Simulation summary

r²SCAN+rVV10 gives Cs2K2Au (P4/mmm) a ρ of 2.64 g/cm3, an energy relative to competing phases of 44 meV per atom, a cohesive energy (E$_{coh}$) of 1.53 eV per atom and an electronic DOS g(E$_{F}$) of 0.52 per eV per atom.